Compound  Space group  System  Method  Remark  Result
zinc blende SiGe  F-43m  P–H complex (P(Si)–H(i)), ordered phase of the alloy, minimum-energy defect configuration at each q  r2SCAN meta-GGA  not checked against measurements  Ω_rel at q = 0 1.9 Å³; biaxial strain coefficient of the formation energy, (001) plane, tensile strain positive, charge state q = 0 -13 meV/%; minimum ∂E_form/∂ε over orientations, uniaxial tension along [110] with lateral relaxation, charge state 0 -15 meV/%; maximum ∂E_form/∂ε over orientations, uniaxial tension along [110] with lateral relaxation, charge state 0 2 meV/%
single interstitial Zn atom in a-Al2O3  -  q = +2, mean over supercells  DD-PBE0 on r2SCAN geometries  not checked against measurements; a learned potential made the glass; a lower path may be missing  barrier to diffuse 10 Å from its lowest-energy site 2.65 eV
NH3 adlayer on the Si-terminated ZrSi2(021) surface (c < a < b)  -  surface cell area 0.92 nm²  harmonic free energies on RPBE//rev-vdW-DF2  not checked against measurements; rough, and ignores reactions  θeq(200 °C, 10 Pa NH3) 0.0 per nm²; θeq(300 °C, 10 Pa NH3) 0.0 per nm²; θeq(400 °C, 10 Pa NH3) 0.0 per nm²
surface reaction C2H4_ads → CH2CH_ads + H_ads on Ir(111) with 3.9 × 10¹⁴ cm⁻² of preadsorbed C  -  surface cell area 1.03 nm²  RPBE//rev-vdW-DF2  the search may have missed a lower arrangement of the layer  energy barrier for the surface reaction from the adsorbed initial state 0.56 eV; difference in gas-referenced transition-state energy between the covered and clean surfaces (covered − clean) 0.48 eV
free-standing (110)-cut slab of CaF₂-type CeO2 (Fm-3m) containing 8 cation planes  -  in-plane cell optimized, areas taken as A0 (as cut), no surface passivation  r2SCAN+rVV10  the same calculation in HSE06 missed its lab check; the k-mesh can miss a band edge  depth of the bulk valence band maximum below the average of the two surface vacuum levels 5.53 eV
gaseous TaF(OH)  -  name: fluoro(hydroxo)tantalum  PBE0-D3(BJ)//ωB97X-D3(BJ)  the doublet is spin-contaminated, so the true gap may differ much; a ground state's spin is unsure  electronic energy difference E(doublet) − E(quartet) 0.15 eV
surface decomposition of AlHBr* to AlH* + Br* on the Al termination of Al3Ti(110)  -  -  RPBE//rev-vdW-DF2  -  energy barrier for the surface reaction from the adsorbed initial state 0.29 eV
wurtzite ZnO  -  Ru atom occupying a Zn lattice site (RuZn), ground-state configuration in each charge state  HSE06 hybrid DFT  not checked against measurements  Ω_rel at q = 0 6.4 Å³; biaxial strain coefficient of the formation energy, (001) plane, tensile strain positive, charge state q = 0 -75 meV/%; minimum ∂E_form/∂ε over orientations, uniaxial tension along [100] with lateral relaxation, charge state 0 -36 meV/%; maximum ∂E_form/∂ε over orientations, uniaxial tension along [100] with lateral relaxation, charge state 0 -14 meV/%
corundum (Al2O3)  -  O vacancy (VO), charge +1, spin 1/2, about C2 symmetry, nucleus: Al with 5 O at 1.79 to 1.96 Å, 2.94 Å from the atom with the most spin, mean of 2 alike  HSE06 hybrid DFT  the isotropic part lacks core polarization  ²⁷Al principal hyperfine constant Aii (smallest in magnitude) 24.2 MHz; intermediate-magnitude principal value of the ²⁷Al hyperfine tensor 24.3 MHz; ²⁷Al principal hyperfine constant Aii (largest in magnitude) 41.7 MHz
Si  Fd-3m  in shear on (001) along [110], other stresses relaxed  HSE06 on r2SCAN geometries  on a coarse k-mesh that may miss the band edges  band gap at the r2SCAN maximum stress 0.00 eV
reaction Mo(N(CH3)2)4(g) + 2 SiH(CH3)3(g) → Mo(s) + 2 Si(CH3)3(N(CH3)2)(g) + 2 HN(CH3)2(g)  -  -  RPBE//rev-vdW-DF2  this method missed its lab check, putting depositions too far uphill  reaction energy (electronic) -2.24 eV; ΔG at 200 °C with each gas at 1 bar -2.81 eV; ΔG at 300 °C with each gas at 1 bar -2.97 eV; ΔG at 400 °C with each gas at 1 bar -3.12 eV
a-InGaZnO (In:Ga:Zn = 2:1:3)  -  Zn atom (neighbours O at 1.89, 1.92, 2.02 and 2.16 Å; nearest metal Zn at 2.66 Å; 2.46 Å from the defect) at an O vacancy (charge +1; the missing O was bonded to 1 In and 2 Zn; nearest metals In at 1.4 Å, Zn at 2.5 Å, Zn at 2.8 Å, In at 3.0 Å and Zn at 3.2 Å)  LAK on r2SCAN geometries  not checked against measurements; a learned potential made the glass; the isotropic part lacks core polarization; this form is never the stable one in HSE06  ⁶⁷Zn Fermi contact coupling constant -10.2 MHz; smallest-magnitude principal value of the ⁶⁷Zn hyperfine tensor -8.6 MHz; ⁶⁷Zn hyperfine coupling Ayy (intermediate-magnitude principal value) -10.1 MHz; ⁶⁷Zn hyperfine tensor eigenvalue of greatest magnitude -12.0 MHz